Calculated properties

Calculations on Sc2CdSi2 in P4/mbm with r2SCAN yield a density of 4.640 g/cc, a ⟨d_NN⟩ of 2.592 Å, an a-axis lattice constant of 6.868 Å, a unit cell dimension c of 3.923 Å and a ⟨d_NN⟩ (Cd site, 4-fold coordination) of 2.739 Å.